DFT results

| compound | system | method | remark | result |
|---|---|---|---|---|
| fluorinated monoclinic HfO2(-111), with 18.3 F per nm² | C atom (bonded to 2 H, O and C; C-O 1.47 Å, C-C 1.50 Å; one of 3 alike) of intact adsorbed Si(OEt)4, coverage 0.76 per nm² | r²SCAN on r²SCAN+rVV10 geometries | the surface is metastable, as it has a lower form; a bond of the surface opens | Bader charge on C in the ground state 0.42 e; QTAIM charge of C in the presence of the core hole, including the hole's charge -0.59 e; increase in the adsorbate's Bader electron population with the core hole (an overestimate of the charge transfer) 0.08; full span of initial-state C 1s XPS shifts within the set of like atoms (highest − lowest) 0.11 eV |
| α-quartz SiO2(10-10) with 7.6 vicinal silanols per nm² | surface O atom (bonded to H, and to O of the adsorbate; accepting an H bond from O, donating an H bond to O; 0.5 Å above the adsorbate-free surface's top heavy atom) beside reacted atomic O (turned into HO2 (with OH from the slab, on Si)), coverage 0.76 per nm² | r²SCAN on r²SCAN+rVV10 geometries | other products may be lower | Bader charge on O in the ground state -0.69 e |
| SiF4 adsorbate on bixbyite In2O3(111) bearing 3.4 bridging F per nm² from fluorination | non-dissociative adsorption, θ = 0.56 nm⁻² | RPBE-D3//r²SCAN+rVV10 | not checked against measurements; a bond of the surface opens | binding energy to the surface (negative if bound) -0.13 eV |
| SiH2(NEt2)2 adsorbed on hydroxylated wurtzite ZnO(0001), with 5.6 bridging OH per nm² | non-dissociative adsorption, θ = 0.69 nm⁻² | RPBE-D3//r²SCAN+rVV10 | not checked against measurements; the slab has an unscreened polarization field; a bond of the surface opens | binding energy to the surface (negative if bound) -2.26 eV |
| Pb/1H-WS2 free-standing monolayer with two adjacent top-face S monovacancies (one Pb atom) | - | r²SCAN+rVV10 | this method missed its lab check | binding energy at the most stable site, relative to the free atom (positive = bound) 3.00 eV; ETS − E_free atom for penetration through the sheet 4.08 eV; adsorption energy at the most stable site relative to bulk Pb, negative if more stable than the bulk 0.10 eV; transition-state energy of through-layer migration, bulk lead as reference 7.18 eV; energy of the lowest-energy site referenced to the adatom on the pristine sheet -2.05 eV; relative energy of the pass-through transition state (zero: adatom on pristine sheet) 5.03 eV |
| N2H4 adsorbed on the (0001) surface of ruthenium precovered with 1.3 cod per nm² | 1.59 nm² cell, cod: 1,5-cyclooctadiene | r²SCAN+rVV10//rev-vdW-DF2 | the same calculation in rev-vdW-DF2 missed its lab check on clean surfaces; the clean surface's cell may differ in width | weakening of adsorption relative to the clean surface (positive if weaker) 0.47 eV |
| adsorbed Al(CH3)3 on Mo(110) with preadsorbed O at 10.7 atoms/nm² | lateral cell area: 1.12 nm² | r²SCAN+rVV10//rev-vdW-DF2 | the same calculation in rev-vdW-DF2 missed its lab check on clean surfaces; an adsorbed state may be short-lived; it may split as it lands; the layer has a lower arrangement that the search missed | ΔE_ads (negative for stable adsorption) -1.92 eV |
| bare GaN(10-10) | reaction InMe3 → InMe2* + Me* (dissociative adsorption), 0.99 nm² cell | r²SCAN+rVV10 | this method missed its lab check on barriers; a lower path may exist; no saddle was found; the barrier from the intact adsorbed state is unknown | energy barrier from the path's initial state 0.00 eV |